crystal & space group & system & theory & volume [Å3/atom] \\
\hline
TiReS$_4$ & P-6m2, #187 & pressurized to 4 GPa & rev-vdW-DF2 & 16.5 \\